Simulation summary

adsorbate-free Si(100)-p(2×2) with tilted Si–Si dimers, etch step PF3(g) → F (on 1 Si) + PF2 (on 1 Si) (PF3 breaking its P-F bond), cell area 1.18 nm² by r2SCAN+rVV10 (remark: its k-points omit Γ, so the gap may be too wide) → E_HOMO (slab, before reaction, vs. vacuum) -5.35 eV, slab conduction band minimum (CBM) including surface states, relative to vacuum, before reaction -4.91 eV
monoclinic HfO2(001) surface, aminated to give 3.8 bridging NH2 and 3.8 bridging OH per nm², onto which 7.6 HF per nm² have been adsorbed, 1.05 nm² supercell by r2SCAN+rVV10 (remark: a rebuilt layer, which a real surface needn't reach; the starting surface has a lower form) → valence band edge of the slab, referenced to the vacuum level -4.97 eV, LUMO level of the slab relative to vacuum -0.91 eV
amorphous SiO2 with 4.1 OH per nm², etch step (*O)2SiF2 + NH3(g) → (*O)SiF2(NH2) + *OH (NH3 breaking the Si-O back bond; once the site has reacted with 1 HF), at the Si that starts bonded to F at 1.57, F at 1.58, O at 1.59 and O at 1.61 Å, whose 1.59 Å bond breaks, 1.45 nm² cell by r2SCAN+rVV10 (remark: one patch of a glass that a learned potential made; one site of one small amorphous model; the surface is metastable, as it has a lower form) → E_HOMO (slab, before reaction, vs. vacuum) -8.03 eV, slab conduction band minimum (CBM) including surface states, relative to vacuum, before reaction -1.70 eV
β-Si3N4(0001) with 6.0 NH2 and 6.0 NH per nm², after adsorbing 2.7 HF per nm², 1.50 nm² supercell by r2SCAN+rVV10 → valence band edge of the slab, referenced to the vacuum level -4.75 eV, LUMO level of the slab relative to vacuum -0.60 eV